crystal & symmetry & system & method & remark & result \\
\hline
single Ir atom on freestanding monolayer 1H-MoS$_{2}$ with a top-and-bottom S pair both substituted by O & - & where the atom settles on the sheet & r²SCAN+rVV10 & this method missed its lab check & normal distance to the central plane of the 2D layer 2.60 Å \\
BN & F-43m & interstitial Zn, charge +2, no free-carrier scattering, 1e20 defects/cm³ & HSE06 (partly with r²SCAN force constants) + T-matrix and Boltzmann transport & the same calculation in r2SCAN missed its lab check on dopants that give free carriers; the defect's scattering is probably a little low; from a small supercell, whose images affect the defect strongly & κ$_{L}$ (300 K, massless defect, IFC perturbation only) 421 W/mK \\
gaseous NbO(OMe)2⁻ & - & singlet, anion of: dimethoxooxoniobium & r²SCAN-D4//ωB97X-D3(BJ) & - & E$_{el}$(S = 1) − E$_{el}$(S = 0) 0.30 eV \\
underdense amorphous InGaZnO$_{4}$ of density 5.53 g/cm³ & - & O atom (bonded to 1 In, 1 Ga and 1 Zn; to 1 In and 2 Ga without the defect; 2.25 Å from the defect) at an O vacancy (charge +2; the missing O was bonded to 1 Ga and 2 Zn; nearest metals Zn at 2.3 Å, Ga at 2.3 Å, Ga at 3.0 Å, Zn at 3.2 Å and Ga at 3.8 Å) & r²SCAN & such values missed their lab check; a learned potential made the glass; includes a lasting rearrangement of the glass & C_Q(¹⁷O) 5.44 MHz; EFG tensor asymmetry 0.27 \\
the gas-phase dissociative electron attachment e⁻ + SiCpMe2 → SiMe2 + Cp⁻ & - & - & r²SCAN-D4//ωB97X-D3(BJ) & not checked against measurements & 0 K thermochemical limit for the reaction 0.48 eV \\
the gas-phase reaction Ti(MeCp)(OH)3 → Ti(MeCp)(OH)2 + OH & - & - & a collision-limit estimate on ωB97M(2)//PBE0-D3(BJ) & not checked against measurements & upper-limit estimate of log10(k$_{∞}$ / s⁻¹) at T = 200 °C -26.2; upper-limit estimate of log10(k$_{∞}$ / s⁻¹) at T = 300 °C -18.5; upper-limit estimate of log10(k$_{∞}$ / s⁻¹) at T = 400 °C -13.1 \\
layer of ethylbenzene adsorbed on the Ru(10$\bar{1}$1) surface & - & 1.59 nm² cell, PhEt: ethylbenzene & optB88-vdW//rev-vdW-DF2 & not checked against measurements & mean adsorption energy per adsorbate at 0.6 per nm² (negative values mean binding) -2.59 eV; mean adsorption energy per adsorbate at 1.3 per nm² (negative values mean binding) -2.53 eV; mean adsorption energy per adsorbate at 1.9 per nm² (negative values mean binding) -2.45 eV; mean adsorption energy per adsorbate at 2.5 per nm² (negative values mean binding) -2.30 eV \\
Mg in place of one Al atom in the top plane of the Al/Ni-terminated NiAl(110) surface & - & - & rev-vdW-DF2 & - & perpendicular height of magnesium measured from the outermost atoms of the clean surface 0.31 Å; Mg displacement from the ideal lattice site 0.31 Å; nearest Mg–Ni separation 2.63 Å; nearest Mg–Al separation 2.92 Å; Mg Bader charge 1.41 e; maximum host-atom displacement Δr$_{max}$ 0.12 Å \\